Within HSE, the (1 1 0) CrMo₂W surface (P4mm) (d_slab = 8.7 Å) is found to have a density of states within about 0.2 eV of the Fermi energy of 0.529 states/eV per atom.
the (1 1 0) Sc₅SiS₄ surface (I4/m) (d_slab = 17.5 Å) was studied in r²SCAN, where its density of states within about 0.2 eV of the Fermi energy equals 0.444 states/eV per atom.
The (0001) surface of Sc2Hf2Zr (R-3m) (13.0 Å film) was studied in optB88-vdW, where its density of states within about 0.2 eV of the Fermi energy equals 2.001 states/eV per atom.
The (100) surface of HfNbPd (P4/nmm) (6.8 Å film) was studied in BEEF-vdW, where its density of states within about 0.2 eV of the Fermi energy equals 1.058 states/eV per atom.